First-principles data

## Ta2TiC3 (I4/mmm)
r2SCAN results
density of states N(E) averaged over approximately EF ± 0.4 eV: 0.291 states/eV per atom

## wurtzite tin carbide(11-20) surface, H-terminated 10.7 Å slab
r2SCAN results
ionisation energy: 4.7 eV

## RbMnSb (P4/nmm), neutral Rb vacancy, under -1.5% of biaxial strain in the (001) plane (on the ordered crystal's own axes), 24-atom cell
r²SCAN+rVV10 results
remark: doubtful
net spin magnetisation per cell: 0.000 μ_B
maximum local spin moment: 4.075 μ_B

## monoclinic ZnCd2MgTe4(0 1 0) surface (Cm, No. 8), 11.5 Å thick layer
MS2 results
electron affinity (EA): 3.7 eV

## orthorhombic WTaCN (Pmm2, No. 25), silicon dopant on a carbon site (next to 2 Ta and 4 W), Si doping level: 25%
PBEsol results
density of states N(E) averaged over approximately EF ± 0.4 eV: 0.155 states/eV per atom

## orthorhombic AlGaScN3(0 1 0) surface (Imm2, No. 44), 8.8 Å thick layer
PBE results
E_surf: 0.9 J m-2

## monoclinic Hf5ZrC2N4 (C2/m, No. 12)
PET-MAD-S 1.6 (machine-learned potential) results
bulk modulus B0: 213 GPa

## orthorhombic antimony selenoiodide (Pnma, No. 62), tellurium dopant on an iodine site, Te doping level: 12.5%
PBE+D3(BJ) results
cell parameter a: 8.623 angstrom
cell parameter along the b axis: 4.107 angstrom
lattice constant c: 10.31 angstrom
average distance from the impurity site to the 2 nearest atoms: 3.019 angstrom
volume change per atom: -0.923 %

## rhombohedral NbTaLi2O6 (R3, No. 146)
PBE results
maximum zone-centre vibrational frequency of the computational cell: 870.9 1/cm
energy relative to the composition-weighted average of LiTaO3 and LiNbO3 in their R3c forms: 2.263 meV/atom

## ZnGePAs (R3m), (11-20) surface, 7.8 Å film
LDA results
calculated lowest direct bandgap: 0.635 eV

## WMoSe2Te2 (P-6m2), neutral Mo-on-Te antisite, 24-atom cell
rev-vdW-DF2 results
mean outward relaxation of the nearest neighbours around the defect: -0.126 angstrom
largest atomic shift in the host crystal: 0.127 angstrom

## tetragonal BeLiAs(1 0 0) surface (P4/nmm, No. 129), 5.6 Å thick layer
HSE06@PBE results
electron affinity (EA): 3.5 eV